- Sc$_{3}$NiC$_{4}$ [Immm]: SevenNet-0 (machine-learned potential) volume 11.2 Å³ per atom
- WMoO6 [P21/m], +3% uniaxial strain along [001]: GGA-PBE volume 14.7 Å³ per atom
- VMo$_{2}$CrN$_{4}$ [P$\bar{3}$m1]: MACE-MPA-0 (machine-learned potential) volume 9.4 Å³ per atom
- ordered Sn$_{0.5}$Ge$_{0.25}$Si$_{0.25}$ [P$\bar{4}$m2]: MACE-MPA-0 (machine-learned potential) volume 27.8 Å³ per atom